Task: estimate the PBEsol on HSE06 geometries result for a Ru_C center in cubic diamond (carbon) (charge +1, spin 1/2, about D2d symmetry, nucleus: C with 4 C at 1.53 to 1.54 Å, 5.05 Å from the atom with the most spin, mean of 4 alike) (remark: another electronic state than HSE06's; not a gapped ground state in this method).
Answer: isotropic ¹³C hyperfine coupling a 0.94 MHz, axial ¹³C hyperfine coupling b (A∥ = a + 2b) 0.00 MHz and net spin on the atom (in its Voronoi cell) 0.004 electrons